First-principles data

When VTe2 (C2/m) is calculated with r2SCAN+rVV10, the energy of formation is -0.4 eV/atom. We ran DFT-r2SCAN on the (001) face of AgAsCu2S4 (No. 121) and found that its surface energy is 0.4 J/m2.